{"formula": "bare W(110)", "case": "reaction Hf(MeCp)2Me2 → C14H19Hf* + H* (by C-H scission; Hf(MeCp)2Me2 = dimethylbis(methylcyclopentadienyl)hafnium) at a full inhibitor layer of butanethiol (bound by BuSH → C4H9S* + ½ H2; 6.1 per nm²), 1.48 nm² cell, gas at 10 Pa", "xc": "transition-state theory on r²SCAN+rVV10", "remark": "not checked against measurements; from a constrained structure, not a true saddle; the final products' energy is unknown; the inhibitors move aside, over an unknown barrier; with estimated vibrations", "log10 of the net rate per site in s⁻¹ at 150 °C, ignoring competing reactions": -76.2, "log10 of the net rate per site in s⁻¹ at 250 °C, ignoring competing reactions": -62.3, "log10 of the net rate per site in s⁻¹ at 350 °C, ignoring competing reactions": -52.8}
{"formula": "clean (111) facet of Cu", "case": "dicarbonyl(cyclopentadienyl)cobalt adsorbed on a full inhibitor layer of acetic acid (bound by AcOH → C2H3O2* + ½ H2; 6.7 per nm²), less one molecule per cell,, in-plane cell area 1.48 nm²", "xc": "transition-state theory on optB88-vdW//r²SCAN+rVV10", "remark": "not checked against measurements; with estimated vibrations", "Arrhenius E_a for molecular desorption at 250 °C [eV]": 0.67, "log10 of the rate constant for non-dissociative desorption in s⁻¹ at 150 °C": 9.2, "log10 of the rate constant for non-dissociative desorption in s⁻¹ at 250 °C": 10.7, "log10 of the rate constant for non-dissociative desorption in s⁻¹ at 350 °C": 11.8}
{"formula": "pristine TiN(100)", "case": "reaction [C6H9]* + RuO4 → [C6H9]O2RuO2* at a full inhibitor layer of 1-hexyne (bound by BuCCH → C6H9* + ½ H2; 5.6 per nm²), less one molecule per cell,, in-plane cell area 1.78 nm²", "xc": "r²SCAN+rVV10", "remark": "not checked against measurements; an unconfirmed saddle; its electronic state is in doubt; other bonds change too", "transition-state level, with the zero of energy at the separated reactants [eV]": -4.82}
{"formula": "non-crystalline SiO2 with 4.1 surface OH groups per square nanometer", "case": "reaction O-H* + GaMe3 → O-GaMe2* + CH4 (GaMe3 = trimethylgallium) at a full inhibitor layer of (dimethylamino)trimethylsilane (bound by SiMe3(NMe2) + H* → SiC3H9* + C2H7N; 2.8 per nm²), less one molecule per cell,, 1.45 nm² supercell, gas pressure 10 Pa", "xc": "transition-state theory on r²SCAN+rVV10", "remark": "not checked against measurements; one patch of a glass that a learned potential made; the slab has a lower form; with estimated vibrations", "log10 of the net rate per site in s⁻¹ at 150 °C, ignoring competing reactions": -4.2, "log10 of the net rate per site in s⁻¹ at 250 °C, ignoring competing reactions": -3.8, "log10 of the net rate per site in s⁻¹ at 350 °C, ignoring competing reactions": -3.5}